Simulation summary

According to HSEsol, Nb2WMo6 (C2/m) has a computed band gap of 0.00 eV.